Simulation summary

Crystal	System	Method	Remark	Work function of the uncoated surface [eV]
bare Cu(100)	ordered monolayer of the thiol C8H18S (R-SH → RS* + ½ H2, R = octyl), 5.26 molecules per nm², 2 per cell	rev-vdW-DF2	not checked against measurements	4.82